- Pd8GaAl2 in C2/m: r²SCAN ħω_p (intraband, unscreened) 5.20 eV, minimum unscreened plasma energy over polarizations 4.92 eV, localized surface plasmon resonance quality factor −ε1/ε2 at 633 nm 0.39, solar absorptivity of the opaque material 35 %, T_lum (film thickness 10 nm) 28 %, width of the energy range where the principal components of Re ε differ in sign 0.00 eV
- strontium calcium copper oxide Sr2CaCu4O8 in Cmmm, #65: r²SCAN ħω_p (intraband, unscreened) 3.32 eV, minimum unscreened plasma energy over polarizations 0.65 eV, energy of the lowest plasmon mode 3.63 eV, width of the transparency window above the plasmon 0.35 eV, solar absorptivity of the opaque material 59 %, T_lum (film thickness 10 nm) 60 %
- Ba3ZnIn2 in Cmmm: r²SCAN ħω_p (intraband, unscreened) 3.86 eV, minimum unscreened plasma energy over polarizations 3.53 eV, energy of the lowest plasmon mode 8.65 eV, localized surface plasmon resonance quality factor −ε1/ε2 at 633 nm 0.55, solar absorptivity of the opaque material 37 %, T_lum (film thickness 10 nm) 33 %
- intermetallic Sc2NiAu3 in P4mm, #99: r²SCAN ħω_p (intraband, unscreened) 4.27 eV, minimum unscreened plasma energy over polarizations 4.19 eV, energy of the lowest plasmon mode 11.66 eV, solar absorptivity of the opaque material 51 %, T_lum (film thickness 10 nm) 24 %, width of the energy range where the principal components of Re ε differ in sign 0.00 eV
- Ru2GaB2 in I4/mmm: r²SCAN ħω_p (intraband, unscreened) 4.82 eV, minimum unscreened plasma energy over polarizations 1.49 eV, energy of the lowest plasmon mode 1.51 eV, width of the transparency window above the plasmon 0.00 eV, solar absorptivity of the opaque material 50 %, T_lum (film thickness 10 nm) 28 %
- ScZr2Ru in Imm2: r²SCAN ħω_p (intraband, unscreened) 3.67 eV, minimum unscreened plasma energy over polarizations 3.46 eV, energy of the lowest plasmon mode 9.45 eV, solar absorptivity of the opaque material 43 %, T_lum (film thickness 10 nm) 20 %, width of the energy range where the principal components of Re ε differ in sign 0.00 eV
- Ta3Nb2 in I4/mmm: r²SCAN ħω_p (intraband, unscreened) 8.45 eV, minimum unscreened plasma energy over polarizations 8.09 eV, energy of the lowest plasmon mode 13.79 eV, localized surface plasmon resonance quality factor −ε1/ε2 at 633 nm 0.32, solar absorptivity of the opaque material 32 %, T_lum (film thickness 10 nm) 36 %
- intermetallic MoIr2 in Cmcm, #63: r²SCAN ħω_p (intraband, unscreened) 6.04 eV, minimum unscreened plasma energy over polarizations 4.53 eV, solar absorptivity of the opaque material 36 %, T_lum (film thickness 10 nm) 10 %, width of the energy range where the principal components of Re ε differ in sign 0.00 eV, average imaginary part of the interband relative permittivity (800–2500 nm) 34
- intermetallic Ti2Pd3Au3 in R32, #155: r²SCAN ħω_p (intraband, unscreened) 3.76 eV, energy of the lowest plasmon mode 10.03 eV, solar absorptivity of the opaque material 47 %, T_lum (film thickness 10 nm) 23 %, width of the energy range where the principal components of Re ε differ in sign 0.00 eV, average imaginary part of the interband relative permittivity (800–2500 nm) 16
- intermetallic W2RhPt6 in C2/m, #12: r²SCAN ħω_p (intraband, unscreened) 5.20 eV, minimum unscreened plasma energy over polarizations 3.53 eV, localized surface plasmon resonance quality factor −ε1/ε2 at 633 nm 0.21, solar absorptivity of the opaque material 30 %, T_lum (film thickness 10 nm) 13 %, width of the energy range where the principal components of Re ε differ in sign 0.00 eV
- BiSc8S4 in I4/m: r²SCAN ħω_p (intraband, unscreened) 1.50 eV, minimum unscreened plasma energy over polarizations 1.44 eV, energy of the lowest plasmon mode 17.19 eV, localized surface plasmon resonance quality factor −ε1/ε2 at 633 nm 0.15, solar absorptivity of the opaque material 48 %, T_lum (film thickness 10 nm) 37 %
- Eu2Pt2O7 pyrochlore: r²SCAN ħω_p (intraband, unscreened) 0.65 eV, solar absorptivity of the opaque material 77 %, T_lum (film thickness 10 nm) 80 %, average imaginary part of the interband relative permittivity (800–2500 nm) 1.4
- titanium iridium silicide TiIrSi in P-62m, #189: r²SCAN ħω_p (intraband, unscreened) 2.34 eV, minimum unscreened plasma energy over polarizations 1.88 eV, energy of the lowest plasmon mode 9.02 eV, solar absorptivity of the opaque material 47 %, T_lum (film thickness 10 nm) 22 %, width of the energy range where the principal components of Re ε differ in sign 0.00 eV
- intermetallic Ta5Nb5Mo2 in C2/m, #12: r²SCAN ħω_p (intraband, unscreened) 6.22 eV, minimum unscreened plasma energy over polarizations 6.15 eV, energy of the lowest plasmon mode 14.09 eV, localized surface plasmon resonance quality factor −ε1/ε2 at 633 nm 0.14, solar absorptivity of the opaque material 32 %, T_lum (film thickness 10 nm) 24 %
- Mg4PtSn3 in P4/mmm: r²SCAN ħω_p (intraband, unscreened) 8.00 eV, minimum unscreened plasma energy over polarizations 5.30 eV, energy of the lowest plasmon mode 12.98 eV, localized surface plasmon resonance quality factor −ε1/ε2 at 633 nm 1.7, solar absorptivity of the opaque material 18 %, T_lum (film thickness 10 nm) 24 %
- intermetallic Sc3AgZn2 in P4/mmm, #123: r²SCAN ħω_p (intraband, unscreened) 4.19 eV, minimum unscreened plasma energy over polarizations 3.94 eV, energy of the lowest plasmon mode 12.64 eV, localized surface plasmon resonance quality factor −ε1/ε2 at 633 nm 0.04, solar absorptivity of the opaque material 46 %, T_lum (film thickness 10 nm) 35 %